First-principles data

Formula & System & Theory & Remark & Result \\
\hline
reaction Ru(C2H5)Cp(CO)2* + H* → RuCp(CO)2* + C2H6* on Ru(10-15) precovered with 11.8 H per nm² & surface cell area 1.69 nm² & r2SCAN+rVV10//rev-vdW-DF2 & the same calculation in rev-vdW-DF2 missed its lab check on clean surfaces' barriers & activation energy relative to the separately adsorbed reactants 1.40 eV \\
*CHCHCCHCCH + *O → *CHCHCCHCC + *OH on Ir(100) & - & optB88-vdW//rev-vdW-DF2 & the same calculation in rev-vdW-DF2 missed its lab check & activation energy relative to the separately adsorbed reactants 1.17 eV \\
reaction Rh(cod)(Cp)* + H* → Rh(cod)* + CpH* on Rh(111) precovered with 10.2 H per nm² & 1.57 nm² cell, cod: 1,5-cyclooctadiene & RPBE//rev-vdW-DF2 & a lower path may have been missed; only an estimate, as no saddle converged & activation energy relative to the separately adsorbed reactants 0.67 eV \\
reaction CH$_{3}$OH* + I* → CH$_{3}$O* + HI* on Mo(110) precovered with 5.3 I per nm² & surface cell area 1.12 nm² & RPBE//rev-vdW-DF2 & the layer rearranges into a higher form than its reference, and a lower one may exist & activation energy relative to the separately adsorbed reactants 1.62 eV; E$_{a}$,rev (from separately adsorbed products) 0.78 eV; transition-state energy relative to that on the clean surface, both referenced to the gas phase 1.63 eV \\
the reaction MoBr4* + Si* → MoBr3* + SiBr* on Si-terminated hexagonal MoSi2(10-11) & - & rev-vdW-DF2 & this method missed its lab check; the surface itself rearranges; a much lower path may exist; further bonds break past the saddle & activation energy relative to the separately adsorbed reactants 1.50 eV \\